compound & symmetry & system & theory & remark & result \\
\hline
hydroxylated (001) surface of monoclinic HfO2 with 7.6 bridging OH groups per nm² & - & surface Hf atom (bonded to 6 O; 1.5 Å below the adsorbate-free surface's top heavy atom) beside the adsorbed product of the step O-H* + (O)2Hf(NEtMe)2* → (O)3Hf(NEtMe)* + HNEtMe (earlier: Hf(NEtMe)4 binds at O-H and loses NEtMe as HNEtMe, then the grafted group loses NEtMe as HNEtMe to another O-H), coverage 0.95 per nm² & r²SCAN on r²SCAN+rVV10 geometries & the product may have lower forms & initial-state Bader charge of Hf (no core hole) 2.59 e; Bader charge of Hf with the core hole (hole charge included) 2.74 e \\
Al2O3 on Al0.25Ga0.75N(0001) & - & O atom (bonded to 3 Al at 1.75 to 1.89 Å; 1.9 Å from the defect's centre; 3.0 Å into the amorphous Al2O3 from the interface at the Ga face (0001) of Al0.25Ga0.75N) at an O vacancy (charge +2; 2.7 Å into the amorphous Al2O3 from the interface at the Ga face (0001) of Al0.25Ga0.75N) in a stack & PBEsol ΔSCF on HSE06 geometries & atoms' shifts narrowly missed their lab check; one small model of the interface; the glass has partly ordered & O 1s core-level shift with respect to the mean binding energy in the interior of a-Al2O3 without the defect 1.15 eV; initial-state contribution to the O 1s core-level shift relative to the mean line position inside defect-free amorphous Al2O3 1.17 eV; final-state shift ΔEFS(O 1s) vs. the mean line inside a-Al2O3 without the defect -0.02 eV \\
zincblende GaSb & - & Ga(Sb) defect, net spin 0 μB at charge 0 and 1 μB at charge -1 & HISS & the spin is unsure; from an extrapolated curve; such barriers missed their lab check, and real ones can be far lower & Eb,n (classical, CC diagram, q = 0 before capture) 0.03 eV; classical barrier to hole trapping by the defect in charge state -1, from configuration-coordinate curves 0.01 eV \\
Mo3Al & Pm-3n & Ga migration by the vacancy mechanism, starting from Ga on Mo's site and a vacancy of Mo, whose lowest pair has Ga moved to Al's site & PBEsol on r²SCAN geometries & the same calculation in r2SCAN missed its lab check; an upper bound & extrinsic diffusion activation energy (fixed vacancy concentration) 2.25 eV \\
orthorhombic Al6Re intermetallic & Cmcm & N(i)–V(Re) & LAK + defect scattering theory & not checked against measurements; only the initial slope, as a whole at.% may add far less; another form has nearly the same energy & average residual resistivity per at.% over crystal directions, dilute limit 148 μΩ cm per at.% \\
monoclinic ZrO2 & P21/c & Al on Zr's site next to Ga on Zr's site, charge 0 & DFT-r2SCAN & such values missed their lab check, which had only other elements & initial-state shift in Zr 3d core-electron binding energy (ΔCEBE) from its perfect-crystal value, for a single atom 3.2 Å from the defect center 0.42 eV; initial-state shift in Zr 3d core-electron binding energy (ΔCEBE) from its perfect-crystal value, for a single atom 4.1 Å from the defect center -0.10 eV; initial-state shift in Zr 3d core-electron binding energy (ΔCEBE) from its perfect-crystal value, for a single atom 4.4 Å from the defect center -0.06 eV \\
α-quartz SiO2 & - & N(O)–Na(i), charge -1, spin 1/2, about C1 symmetry, nucleus: O with 2 Si at 1.59 to 1.71 Å, 1.71 Å from the atom with the most spin & DFT-HSE06 & this charge is never the stable one & ¹⁷O A_iso -136 MHz; ¹⁷O anisotropic hfi parameter (A∥ − a)/2 -18.3 MHz; ¹⁷O CQ -4.54 MHz; nuclear quadrupole coupling asymmetry η 0.47; atomic spin population (Voronoi partitioning) 0.139 electrons; s-orbital spin population in the atom's PAW sphere 0.015 electrons \\
β-Si3N4(0001) slab with 6.0 NH2 and 6.0 NH surface sites per nm² & - & reaction Al-N-H* + Ti(NMe2)4 → Al-N-Ti(NMe2)3* + HNMe2 (next cycle's ligand exchange; following N-H* + AlMe3 → N-AlMe2* + CH4 and then N-AlMe2* + NH3 → N-AlMe(NH2)* + CH4 and then N-AlMe(NH2)* + NH3 → N-Al(NH2)2* + CH4; the grafted Al is bonded to one N and two NH2 of the surface), 1.50 nm² cell & r²SCAN+rVV10 & not checked against measurements & adsorption energy E_ads of the reactant (negative = exothermic) -0.89 eV; final-state energy with the by-product desorbed, referenced to the isolated reactants -0.48 eV; E(adsorbed products before desorption) − E(separated reactants) -0.79 eV; energy required to desorb the gaseous product 0.31 eV \\
beta-Ga2O3 & C2/m & C on O's site next to interstitial Li, charge 0, spin 1/2, on the O site with 4 Ga at a mean 2.01 Å, about C1 symmetry, nucleus: Ga with 5 O at 1.89 to 2.14 Å, 1 C at 2.00 Å and 1 Li at 2.27 Å, 2.0 Å from the atom with the most spin & DFT-HSE06 & this charge is never the stable one; the isotropic part lacks core polarization & principal value of A(⁶⁹Ga) closest to zero -112 MHz; middle principal value of A(⁶⁹Ga) by magnitude -119 MHz; largest-magnitude principal value of the ⁶⁹Ga hyperfine tensor -121 MHz \\
diamond cubic Si & - & Au(Si)–Sb(Si), charge 0, spin 1, about C3v symmetry, nucleus: Si with 4 Si at 2.35 to 2.37 Å, 3.83 Å from the atom with the most spin, mean of 6 alike & DD-PBE0 on HSE06 geometries & the ground state is unsure; the isotropic part lacks core polarization & ²⁹Si Fermi contact term -6.94 MHz; axial spin-dipolar term b of the ²⁹Si A-tensor (A∥ = a_iso + 2b) -2.00 MHz \\
amorphous In-Ga-Zn oxide (In:Ga:Zn = 3:2:1) & - & O atom (of a hydroxyl; neighbours Ga at 2.04 Å (which has 5 O), In at 2.22 Å (6 O), In at 2.41 Å (6 O); H at 0.972 Å; 0.97 Å from the defect) at interstitial H (charge +1; as a hydroxyl; nearest metals Ga at 2.5 Å, In at 2.6 Å, In at 2.8 Å, In at 3.1 Å and In at 3.3 Å) & LAK with a full core hole on r²SCAN geometries & such values missed their lab check; a learned potential made the glass & O K-edge absorption onset shift relative to the same atom without the defect 1.94 eV; shift of the intensity-weighted mean energy of the O K-edge absorption vs. the same atom with the defect absent 0.80 eV \\
wurtzite AlN & P6_3mc & Be(Al)–V(Al), in its lowest form at each charge & DFT-HSE06 & the spin is unsure; the pair may not be bound; not checked against measurements & (-2/-1) charge transition level above the VBM 2.28 eV; rate of change with pressure of ET − EV for the (-1/-2) level 8 meV/GPa; rate of change with pressure of EC − ET for the (-1/-2) level 36 meV/GPa \\
(100) LiF surface & - & ligand transfer F* + BFCl2 → Cl* + BF2Cl, which hands Cl to a top Li atom (originally bonded to 5 F), 1.18 nm² cell & RPBE//r²SCAN+rVV10 & not checked against measurements & energy of the deepest well located, relative to the separated reactants -0.14 eV; reaction energy from the most stable bound state found to the separated products 0.03 eV \\
polar Pca2₁ HfO2 with cation-site fractions of 6.25% Sc and 6.25% V & - & stress-free, one quasi-random Hf28Sc2V2O64 cell & DFT (LDA) & not checked against measurements & lattice parameter a 5.165 Å; b-axis lattice parameter 4.947 Å; c lattice parameter 4.979 Å \\
2H-MoS2:V (P63/mmc, [V] = 5.8×10²⁰ cm⁻³, 3.12% of Mo sites) & - & bulk layered crystal, periodic array of neutral dopants, at the undoped r2SCAN+rVV10 lattice, no spin-orbit coupling & HSE06 on r²SCAN+rVV10 geometries & this method missed its lab check & m_opt (pristine host, rigid-band model, equal hole density) 0.790 m0; rigid-band unscreened plasma energy of the pristine host at equal hole density 1.00 eV \\
atomic H coadsorbed with a pre-existing CH2CHCH2 adlayer (5.2 nm⁻²) on Si-terminated NiSi2(111) & - & 1.15 nm² cell & RPBE//rev-vdW-DF2 & the same calculation in rev-vdW-DF2 missed its lab check on clean surfaces; the surface itself rearranges; the layer has a lower arrangement that the search missed; the search may have missed a lower arrangement of the layer & formation energy relative to H2(g) -0.51 eV; change in adsorbate binding energy from the clean surface (positive = weakened, negative = strengthened) -0.29 eV \\
amorphous indium gallium zinc oxide with an atomic ratio of In:Ga:Zn = 3:1:1 & - & 10 non-hydroxyl O atoms (those within 4 Å of the defect) at interstitial H (charge -1; as a hydroxyl; nearest metals Ga at 2.5 Å, In at 2.6 Å, In at 2.7 Å, Zn at 2.8 Å and In at 2.8 Å) & DFT-r2SCAN & not checked against measurements; a learned potential made the glass; it may ionize in a larger cell; metals trap two of the electrons, and in HSE06 such forms are almost never as stable as charge +1; without the cell's charged background, about 0.2 eV higher per unit of positive charge & average initial-state O 1s BE shift vs. the same atoms in the defect-free cell -0.10 eV \\
H adsorbed on the Rh(211) surface with 1.7 preadsorbed EtCp ligands per nm² & - & 1.78 nm² cell & RPBE//rev-vdW-DF2 & the same calculation in rev-vdW-DF2 missed its lab check on clean surfaces; the clean surface's cell may differ in width & change in adsorbate binding energy from the clean surface (positive = weakened, negative = strengthened) 0.09 eV \\
antipolar orthorhombic (Pbca) HfO2 with La on 6.25% of the cation sites and compensating vacancies on 1.56% of the O sites & - & clamped to the polar phase's (111) plane at -2% biaxial strain, in its own lowest orientation, one quasi-random Hf30La2O63 cell & r²SCAN+rVV10 & - & average Bader charge of La 2.12 e; average Bader charge of Hf 2.72 e; average Bader charge of O -1.36 e \\
near-interface oxygen vacancy in the Al2O3/In-terminated InAs(001) stack & - & 4.5 Å into the amorphous Al2O3 from interface 2, the lower cation-terminated (001) face of InAs against Al2O3, at a site bonded to 3 Al & DFT-HSE06 & one site in one model; one charge is only metastable; includes a wider rearrangement of the stack; a nearby site is lower; a lower state of another sort isn't counted; a lower structure may be missing; this method missed its lab check; includes rebonding & configuration coordinate displacement ΔQ for the +2/+1 transition 19.0 amu^½ Å \\
the reaction HCOOH* → COOH* + H* on Ru(0001) precovered with 2.5 acac per nm² & - & 1.59 nm² cell, acac: acetylacetonate & harmonic transition-state theory on rev-vdW-DF2 & this method missed its lab check on clean surfaces' barriers; any barrier to entering the layer is left out; the saddle is mainly another motion than the bond's breaking & common logarithm of the reaction probability per surface collision from the gas phase at 300 °C, layer blocking not included -0.8 \\
the reaction NiCl2* → NiCl* + Cl* on Ni/Si-terminated NiSi(111) precovered with 2.6 H per nm² & - & 1.16 nm² cell & RPBE//rev-vdW-DF2 & this method puts whole depositions too far uphill; the layer rearranges into a higher form than its reference, and a lower one may exist; it may split as it lands & ΔrE for separately adsorbed species -0.30 eV \\
3C-GaP & - & Mg(Ga)–O(P), charge -2, Cs symmetry, local vibrational mode: the highest of 4 & DFT-r2SCAN & - & proportion of the vibrational mode's kinetic energy localised on the oxygen of the defect 0.89; squared amplitude of the normalised mass-weighted eigenvector on a Ga atom 1.91 Å from the defect O, larger of 2 such values 0.04; mode KE fraction on one Ga at 1.91 Å from defect O (lower of 2 values) 0.04; angle of the mode eigenvector to a ⟨110⟩ axis at the defect's oxygen atom 0 ° \\
reaction NiCp(NO)* → Ni(NO)* + (Cp)* on Ni-terminated δ-Ni2Si(100) (axes b < a < c) precovered with 7.6 H per nm² & - & 1.05 nm² cell & harmonic transition-state theory on optB88-vdW//rev-vdW-DF2 & the same calculation in rev-vdW-DF2 missed its lab check on clean surfaces' barriers; the layer rearranges into a higher form than its reference, and a lower one may exist; the barrier may be too high, as the path starts above the reactants' lowest state; may be too fast, as any rise to the separated fragments isn't counted & lg(k_fwd/s⁻¹) at 200 °C -3.6; lg(k_fwd/s⁻¹) at 300 °C -0.7; lg(k_fwd/s⁻¹) at 400 °C 1.3 \\